DFT results

Formula; Space group; Method; Mean atomic volume [Å^3/atom]
Ta2VSb; Ama2; r²SCAN; 17
CsKWSe4; P21/m; r2SCAN+rVV10; 33